Within DFT (r2SCAN), a pair made of a C-site vacancy and Sc on the Si site in 4H-SiC (4H polytype, charge -1, on the C site with 4 Si at 1.88 to 1.90 Å and the Si site with 4 C at 1.88 to 1.89 Å) (remark: the ground state's spin is unsure; the vacancy's electrons may be shared out unevenly) is found to have a ⟨q_Bader⟩ over 4 Si atoms at 3.3 Å from the defect centre of 2.74 e, a Bader charge of one Si atom 3.4 Å from the defect center of 2.73 e, a ⟨q_Bader⟩ over 2 C atoms at 3.7 Å from the defect centre of -2.73 e and a Bader charge of one Si atom 4.0 Å from the defect center of 2.75 e.